amorphous In-Ga-Zn oxide (In:Ga:Zn = 1:2:1), In atom (with a share of the trapped electrons; neighbours O at 2.13, 2.19, 2.23, 2.30 and 2.47 Å; nearest metal Zn at 2.66 Å; 2.08 Å from the defect) at an O vacancy (charge 0; the missing O was bonded to 2 In, 1 Ga and 1 Zn; nearest metals Zn at 1.7 Å, In at 2.1 Å, In at 2.1 Å, Ga at 2.5 Å and In at 3.3 Å) by LAK ΔSCF on r2SCAN geometries (remark: not checked against measurements; a learned potential made the glass) -> EB(In 3d) − ⟨EB(In 3d, defect-free film)⟩ -0.76 eV
amorphous Al2O3/amorphous In3GaZn2O8 heterostructure, In atom (bonded to 4 O at 1.98 to 2.20 Å; 3.3 Å from the defect's centre; 6.7 Å into the amorphous In3GaZn2O8 from the other interface) at an O vacancy (charge 0; 6.8 Å into the amorphous In3GaZn2O8 from the interface) in a stack by r2SCAN ΔSCF on HSE06 geometries (remark: atoms' shifts narrowly missed their lab check; one small model of the interface; includes a wider rearrangement of the stack; atoms move off their sites) -> ΔEB(In 3d) referenced to the average line position inside the a-In3GaZn2O8 layer without the defect 0.11 eV